First-principles data

gas-phase dissociative electron attachment e⁻ + MoMeCl4 → MoMeCl3⁻ + Cl by CCSD(T)//ωB97X-D3(BJ) (remark: not checked against measurements; a large triples correction) -> 0 K thermochemical limit for the reaction -0.24 eV
dissociative (e,2e) ionization of gas-phase Pt(PF3)4 to PF3⁺ and neutral Pt(PF3)3 by PBE0-D3(BJ)//ωB97X-D3(BJ) (remark: not checked against measurements) -> 0 K thermochemical limit for the reaction 12.54 eV
the gas-phase dissociative electron attachment e⁻ + FSO3H → SO2(OH)⁻ + F, parent molecule: fluorosulfonic acid by ωB97M-V//ωB97X-D3(BJ) (remark: not checked against measurements) -> 0 K thermochemical limit for the reaction 1.29 eV
gas-phase ion-pair dissociation e⁻ + GeH2 → GeH⁺ + H⁻ + e⁻ by B2GP-PLYP-D3(BJ)//ωB97X-D3(BJ) (remark: not checked against measurements) -> 0 K thermochemical limit for the reaction 10.06 eV